Simulation summary

## NbS$_{2}$IBr in P$\bar{1}$, #2
r2SCAN+rVV10 results
exfoliation energy (E$_{exf}$): 14.1 meV/Å²
isolated-layer ionization energy IE (work function if metallic): 5.79 eV
total magnetic moment per area of an isolated single layer: 0 μB per nm²
calculated difference between the minimum direct gap and the fundamental band gap of the freestanding monolayer: 0.07 eV
calculated band gap increase from bulk to freestanding monolayer: 0.21 eV